Within r2SCAN+rVV10, the band of the Si-O stretch of OH bonded to Hf and Si (mixed with the torsion of OH bonded to Si; 2 modes per cell) at the reacting site before the step Hf-O-H* + SiH(NMe2)3 → Hf-O-SiH(NMe2)2* + HNMe2 (earlier: HfCl4 binds at O-H and loses Cl as HCl, then H2O replaces the grafted group's Cl with OH, releasing HCl (three times)) on α-cristobalite SiO2(101) with 4.9 single silanols per nm² (1.6 nm² cell) (remark: not checked against measurements) is found to have an infrared intensity (per cell, field normal to the surface) of 35 km/mol.
Within DFT (PBEsol), the band of the wag of GeH2 bonded to Ge and Si (mixed with the bend of SiH bonded to three Si; one mode per cell) at the reacting site after the step Ge2H6(g) → Ge2H5* + H* (at two bonded surface atoms (bare Si and bare Si)) on otherwise H-passivated (110) surface of Si (1.3 nm² per periodic cell) (remark: not checked against measurements; the product may have lower forms; rough, from few k-points) is found to have an infrared intensity (per cell, summed over both in-plane directions) of 190 km/mol.
The band of the rock of CH3 bonded to Si (mixed with the rock of CH3 bonded to Ru and Si; one mode per cell) at the reacting site after the step SiHMe3 → SiMe3* + H* on clean (0001) surface of ruthenium (1.0 nm² per periodic cell) was studied in r2SCAN+rVV10 (remark: not checked against measurements; the product may have lower forms), where its infrared intensity (per cell, field normal to the surface) equals 0.5 km/mol.
The band of the antisymmetric W-F stretch of F bonded to W (mixed with the W-O stretch of OH bonded to Ga and W; the lower in wavenumber of 2 such; one mode per cell) at the reacting site after the step O-WF5* + H2O → O-WF4(OH)* + HF (earlier: WF6 binds at O-H and loses F as HF) on amorphous InGaZnO4 with 6.9 OH per nm² (1.2 nm² cell) was studied in r2SCAN+rVV10 (remark: not checked against measurements; one small patch, and a learned potential made the glass; the product may have lower forms), where its infrared intensity (per cell, field normal to the surface) equals 0.6 km/mol.
The band of the N-H stretch of hydrogen-bonded NH2 bonded to Hf and Si (one mode per cell) at the reacting site after the step N-H* + HfI4 → N-HfI3* + HI on β-Si3N4(0001) with 6.0 NH2 and 6.0 NH per nm² (1.5 nm² cell) was studied in DFT (PBEsol) (remark: not checked against measurements; the product may have lower forms), where its infrared intensity (per cell, field normal to the surface) equals 26 km/mol.
The band of the O-H stretch of hydrogen-bonded OH bonded to two Al (one mode per cell) at the reacting site after the step O-H* + Ru(EtCp)2 → O-Ru(EtCp)* + EtCpH on hydroxylated α-Al2O3(0001), with 15.3 bridging OH per nm² (1.4 nm² cell) was studied in DFT (PBEsol) (remark: not checked against measurements; the product may have lower forms; rough, from few k-points), where its infrared intensity (per cell, summed over both in-plane directions) equals 750 km/mol.
The band of the rock of CH3 bonded to Al and Mo (the higher in wavenumber of 2 such; one mode per cell) at the reacting site after the step AlHMe2 → AlMe2* + H* on clean (110) surface of molybdenum (1.1 nm² per periodic cell) was studied in DFT (PBEsol) (remark: not checked against measurements; the product may have lower forms), where its infrared intensity (per cell, field normal to the surface) equals 0.1 km/mol.
The band of the Hf-O stretch of O bonded to Hf and Mo (mixed with the skeletal bend at Mo bonded to four F and three O; symmetric Mo-F stretch of F bonded to Hf and Mo; one mode per cell) at the reacting site after the step O-MoF5* + H2O → O-MoF4(OH)* + HF (earlier: MoF6 binds at O-H and loses F as HF) on hydroxylated m-HfO<sub>2</sub>(-111) (2.3 terminal OH and 2.3 μ-OH per nm²) (1.3 nm² per periodic cell) was studied in DFT (PBEsol) (remark: not checked against measurements; other bonds also changed, which the equation doesn't show; the product may have lower forms; less sure, as it couples to atoms that were held; rough, from few k-points), where its infrared intensity (per cell, summed over both in-plane directions) equals 170 km/mol.
Within r2SCAN+rVV10, the band of the C-C stretch of CH bonded to two C and Ru (mixed with the bend of CH bonded to two C and Ru; the higher in wavenumber of 2 such; 4 modes per cell) at the reacting site after the step RuCp2 → C10H9Ru* + H* (RuCp2 dissociates at a C-H bond of a ring) on Ir(111) with fcc-site O at one-quarter-monolayer coverage in a (2×2) arrangement (1.0 nm² per periodic cell) (remark: not checked against measurements; the product may have lower forms) is found to have an infrared intensity (per cell, field normal to the surface) of 4.2 km/mol.